First-principles data

InGaAlSb$_3$ (Imm2, orthorhombic) | GGA-PBE | volume 32.4 Å³/atom
Si$_5$Ge$_3$ (P$\bar{4}$3m, cubic), -2.25% uniaxial strain along [110] | GFN1-xTB (tight binding) | volume 22.6 Å³/atom